When a P substitutional (P<sub>Ge</sub>) in Ge is calculated with r²SCAN with HSE06 band edges + a hydrogenic model with r²SCAN's band mass (remark: an unsure finite-size correction; spin-orbit coupling matters here, and is left out; too shallow, from the light mass at Γ; not converged with the cell's size; this method missed its lab check), the (0/+1) CTL above the VBM is 0.76 eV and the (0/+1) CTL below the CBM is 0.00 eV. As measured, Ge (Fd-3m) has a defect level below the conduction band of 0.012 eV (for P, shallow donor). As measured, Ge (diamond, Fd-3m) has a defect level below the conduction band of 0.012 eV (for P, donor).
We ran HSE06 on O_i in a-In-Ga-O (In:Ga = 1:1) (site hosting a peroxo group at defect charge 0, one O having Ga neighbors at 1.93 and 1.94 Å, its partner Ga at 1.98 Å and In at 2.15 Å) (remark: a learned potential made the glass; not checked against measurements, and a related check on crystals missed; one site in one model; includes a lasting rearrangement of the glass) and found that its (-2/0) CTL above the VBM is 1.47 eV.
We ran r²SCAN+rVV10 + SOC on Pb on W's site in free-standing monolayer 2H-WS2 (remark: the same atoms are lower as another defect; such values missed their lab check) and found that its (0/+1) CTL above the VBM is -0.04 eV, its (0/+1) CTL below the CBM is 1.75 eV, its absolute (+1/0) transition level (vacuum level = 0) is -5.76 eV, its (-1/0) CTL above the VBM is 0.85 eV, its (-1/0) CTL below the CBM is 0.86 eV and its absolute (0/-1) transition level (vacuum level = 0) is -4.87 eV.
When N occupying the oxygen site in amorphous 1:3:2 In-Ga-Zn oxide (on O site, pre-defect bond distances to Ga/In/In = 1.87/2.07/2.07 Å) is calculated with r2SCAN (remark: a learned potential made the glass; not checked against measurements, and a related check on crystals missed; one site in one model), the (-1/+1) CTL above the VBM is 0.60 eV.
We ran r2SCAN on O on C's site next to O on C's site in C in Fd-3m (in its lowest form at each charge) and found that its (+1/+2) CTL above the VBM is 0.96 eV, its dε(+2/+1)/dP, referenced to the VBM is 9 meV/GPa and its shift per unit pressure of the (+2/+1) trap depth measured from the conduction band edge, E<sub>C</sub> − E<sub>T</sub> is -4 meV/GPa.
We ran r²SCAN with HSE06 band edges on Sr incorporated on the C sublattice (Sr<sub>C</sub>) in 4H-SiC (substitutional site 2a, coordination number 4 with Si ligands, mean bond length at the site 1.89 Å) (remark: a lower state may be missing; the host's gap may be too narrow) and found that its (+1/+2) CTL above the VBM is 2.01 eV, its (+1/+2) CTL below the CBM is 1.12 eV, its (-1/+1) CTL above the VBM is 2.75 eV and its (-1/+1) CTL below the CBM is 0.39 eV.
We ran r2SCAN on a P–P defect pair (P<sub>Si</sub>–P<sub>Si</sub>) in beta-Si<sub>3</sub>N<sub>4</sub> (most stable configuration of each charge state) (remark: not checked against measurements) and found that its (-2/0) CTL above the VBM is 3.90 eV, its dε(0/-2)/dP, referenced to the VBM is 17 meV/GPa and its shift per unit pressure of the (0/-2) trap depth measured from the conduction band edge, E<sub>C</sub> − E<sub>T</sub> is -3 meV/GPa.
When N2 on Se's site in free-standing monolayer 2H-WSe2 is calculated with dielectric-dependent range-separated hybrid r²SCAN (remark: the same atoms are lower as another defect; such values missed their lab check), the (-2/-1) CTL above the VBM is 2.69 eV, the (-2/-1) CTL below the CBM is -0.11 eV and the absolute (-1/-2) transition level (vacuum level = 0) is -3.08 eV.
We ran HSE06 on Nb_Hf in free-standing monolayer 1T-HfS<sub>2</sub> (remark: such values missed their lab check) and found that its (-2/-1) CTL above the VBM is 2.46 eV, its (-2/-1) CTL below the CBM is -0.28 eV and its absolute (-1/-2) transition level (vacuum level = 0) is -4.59 eV.
When Ge on Al's site in CuAu-ordered GaAlAs2 in P-4m2 (an ordered alloy) is calculated with HSE06 (remark: this method missed its lab check), the (0/+1) CTL above the VBM is 1.76 eV and the (0/+1) CTL below the CBM is 0.09 eV.
We ran DD-r²SCAN on N on O's site in monoclinic HfO2 in P21/c (in its lowest form at each charge) (remark: not checked against measurements) and found that its (+2/+4) CTL above the VBM is 1.60 eV, its dε(+4/+2)/dP, referenced to the VBM is -17 meV/GPa and its shift per unit pressure of the (+4/+2) trap depth measured from the conduction band edge, E<sub>C</sub> − E<sub>T</sub> is 25 meV/GPa.
When interstitial B (B<sub>i</sub>) in monoclinic ordered In<sub>0.125</sub>Al<sub>0.875</sub>N in Cm, no. 8 (alloy with an ordered atomic arrangement) is calculated with HSE06 (remark: a lower state may be missing; the host's gap may be too narrow; this method missed its lab check), the (+2/+3) CTL above the VBM is 2.29 eV, the (+2/+3) CTL below the CBM is 2.26 eV, the (+1/+2) CTL above the VBM is 2.80 eV, the (+1/+2) CTL below the CBM is 1.75 eV, the (0/+1) CTL above the VBM is 3.80 eV and the (0/+1) CTL below the CBM is 0.75 eV.
We ran r²SCAN with HSE06 band edges on interstitial N (N<sub>i</sub>) in zinc blende AlP in F-43m, no. 216 (remark: a lower state may be missing; a charge may not be stable) and found that its (+1/+2) CTL above the VBM is 0.22 eV and its (+1/+2) CTL below the CBM is 2.06 eV.
When interstitial C (C<sub>i</sub>) in monoclinic As<sub>2</sub>Se<sub>3</sub> in C2/m, no. 12 is calculated with DD-RSH-CAM (remark: a lower state may be missing; a charge may not be stable; this method missed its lab check), the (+2/+4) CTL above the VBM is 0.02 eV and the (+2/+4) CTL below the CBM is 0.92 eV.
When Sn on In's site beside a vacancy of Se in free-standing monolayer InSe is calculated with rev-vdW-DF2 (remark: such values missed their lab check), the (-1/0) CTL above the VBM is 1.26 eV, the (-1/0) CTL below the CBM is 0.20 eV and the absolute (0/-1) transition level (vacuum level = 0) is -4.90 eV.
When an adatom of H on free-standing monolayer MoS2 (2H) under 2% biaxial compression is calculated with rev-vdW-DF2 (remark: such values missed their lab check), the (0/+1) CTL above the VBM is 0.89 eV, the (0/+1) CTL below the CBM is 0.92 eV, the absolute (+1/0) transition level (vacuum level = 0) is -5.17 eV, the (-1/0) CTL above the VBM is 1.59 eV, the (-1/0) CTL below the CBM is 0.22 eV and the absolute (0/-1) transition level (vacuum level = 0) is -4.48 eV.
When Ni substitutional at the Mo site of freestanding single-layer 2H-MoTe<sub>2</sub> is calculated with rev-vdW-DF2 (remark: such values missed their lab check), the (-1/0) CTL above the VBM is 0.79 eV, the (-1/0) CTL below the CBM is 0.32 eV, the absolute (0/-1) transition level (vacuum level = 0) is -4.29 eV, the (-2/-1) CTL above the VBM is 1.37 eV, the (-2/-1) CTL below the CBM is -0.26 eV and the absolute (-1/-2) transition level (vacuum level = 0) is -3.71 eV.
When an adatom of Cl on free-standing monolayer PdSe2 (pentagonal) is calculated with dielectric-dependent range-separated hybrid r²SCAN (remark: such values missed their lab check), the (0/+1) CTL above the VBM is 0.46 eV, the (0/+1) CTL below the CBM is 2.35 eV, the absolute (+1/0) transition level (vacuum level = 0) is -5.84 eV, the (-1/0) CTL above the VBM is 1.70 eV, the (-1/0) CTL below the CBM is 1.10 eV and the absolute (0/-1) transition level (vacuum level = 0) is -4.60 eV.
When Ge incorporated on the Zr sublattice (Ge<sub>Zr</sub>) in orthorhombic ordered Hf<sub>0.5</sub>Zr<sub>0.5</sub>O<sub>2</sub> in Cmmm, no. 65 is calculated with r²SCAN with HSE06 band edges (remark: the host's gap may be too narrow), the (-2/0) CTL above the VBM is 3.91 eV and the (-2/0) CTL below the CBM is 1.39 eV.
We ran HSE06 on an As–O defect pair (As<sub>Si</sub>–O<sub>i</sub>) in alpha-quartz SiO<sub>2</sub> in P3<sub>2</sub>21, no. 154 (most stable configuration of each charge state) (remark: not checked against measurements) and found that its (-1/0) CTL above the VBM is 2.76 eV, its dε(0/-1)/dP, referenced to the VBM is 105 meV/GPa and its shift per unit pressure of the (0/-1) trap depth measured from the conduction band edge, E<sub>C</sub> − E<sub>T</sub> is 0 meV/GPa.
We ran r²SCAN+rVV10 on Se monovacancy in a free-standing GaSe monolayer (remark: such values missed their lab check) and found that its (+1/+2) CTL above the VBM is -0.34 eV, its (+1/+2) CTL below the CBM is 2.93 eV, its absolute (+2/+1) transition level (vacuum level = 0) is -6.42 eV, its (0/+1) CTL above the VBM is 0.09 eV, its (0/+1) CTL below the CBM is 2.50 eV and its absolute (+1/0) transition level (vacuum level = 0) is -5.99 eV.
We ran DD-RSH-CAM on Pb on Si's site in Si2ON2 in Cmc21 (remark: spin-orbit coupling matters here, and is left out; the host's gap may be too wide) and found that its (+1/+4) CTL above the VBM is 0.38 eV, its (+1/+4) CTL below the CBM is 7.73 eV, its (0/+1) CTL above the VBM is 0.87 eV, its (0/+1) CTL below the CBM is 7.24 eV, its (-2/0) CTL above the VBM is 4.93 eV and its (-2/0) CTL below the CBM is 3.18 eV.
We ran DD-r²SCAN on a C–vacancy defect pair (C<sub>N</sub>–Vac<sub>B</sub>) in cubic BN in F-43m, no. 216 (most stable configuration of each charge state) (remark: not checked against measurements) and found that its (-2/-1) CTL above the VBM is 3.12 eV, its dε(-1/-2)/dP, referenced to the VBM is 4 meV/GPa and its shift per unit pressure of the (-1/-2) trap depth measured from the conduction band edge, E<sub>C</sub> − E<sub>T</sub> is 0 meV/GPa.
When a-In-Ga-Zn-O (In:Ga:Zn = 2:3:1) containing an O_i defect (site whose relaxed q = 0 state is a peroxy group, bonds in Å: first O to Ga 1.89 and In 2.37, second O to Ga 1.94 and In 2.20) is calculated with r2SCAN (remark: a learned potential made the glass; not checked against measurements, and a related check on crystals missed; one site in one model), the (-2/0) CTL above the VBM is 0.61 eV.
We ran G0W0@r²SCAN + r²SCAN relaxation energies on interstitial Pd (Pd<sub>i</sub>) in magnesium oxide (MgO) (remark: a lower state may be missing; less sure for a partly filled d or f shell; the host's gap may be too narrow; not converged with the cell's size; not checked against measurements) and found that its (+1/+2) CTL above the VBM is 2.59 eV and its (0/+1) CTL above the VBM is 3.72 eV.
We ran HSE06 on Cr incorporated on the Ga sublattice (Cr<sub>Ga</sub>) in beta-Ga<sub>2</sub>O<sub>3</sub> in C2/m, no. 12 (Ga site type: 6 × O at mean 2.00 Å, spin polarization 2 μB at q = +1 and 3 μB at q = 0) and found that its (0/+1) CTL above the VBM is 1.21 eV and its (0/+1) CTL below the CBM is 3.00 eV.
When B on Hf's site in HfSiO4 in I41/amd is calculated with DD-RSH-CAM (remark: a charge may not be stable; the carriers may be the host's own; this method missed its lab check), the (+1/+2) CTL above the VBM is 2.05 eV, the (+1/+2) CTL below the CBM is 6.81 eV, the (0/+1) CTL above the VBM is 2.20 eV and the (0/+1) CTL below the CBM is 6.67 eV.
When a vacancy of S in unsupported monolayer GeS in the puckered phase is calculated with HSE06 (remark: the defect holds the carrier little better than the perfect sheet does; an unsure charge correction; such values missed their lab check), the (+1/+2) CTL above the VBM is -0.36 eV, the (+1/+2) CTL below the CBM is 2.82 eV, the absolute (+2/+1) transition level (vacuum level = 0) is -5.95 eV, the (-2/-1) CTL above the VBM is 2.61 eV, the (-2/-1) CTL below the CBM is -0.15 eV and the absolute (-1/-2) transition level (vacuum level = 0) is -2.98 eV.
We ran HSE06 on Mo on W's site in WO3 in P21/c (remark: less sure for a partly filled d or f shell; the carriers may be the host's own; a charge may not be stable; the host's gap is unsure) and found that its (0/+2) CTL above the VBM is 0.73 eV and its (0/+2) CTL below the CBM is 2.39 eV.
When Ta_Zr in free-standing monolayer 1T-ZrS<sub>2</sub> is calculated with dielectric-dependent range-separated hybrid r²SCAN (remark: a charge is only barely stable; such values missed their lab check), the (-2/-1) CTL above the VBM is 2.80 eV, the (-2/-1) CTL below the CBM is 0.06 eV and the absolute (-1/-2) transition level (vacuum level = 0) is -4.71 eV.
We ran HSE06 on interstitial W (W<sub>i</sub>) in gallium nitride (GaN) (spin magnetic moments of 1 and 2 μB in charge states +3 and +2, respectively, metastable in charge state +3) and found that its (+2/+3) CTL above the VBM is 1.32 eV and its (+2/+3) CTL below the CBM is 1.89 eV.
When Be incorporated on the Al sublattice (Be<sub>Al</sub>) in aluminum nitride (AlN) is calculated with DD-RSH-CAM (remark: this method missed its lab check), the (-1/0) CTL above the VBM is 1.76 eV and the (-1/0) CTL below the CBM is 4.64 eV.